1. PdZn on SiGe(001): DFT (r2SCAN) interfacial energy σ 0.72 J/m^2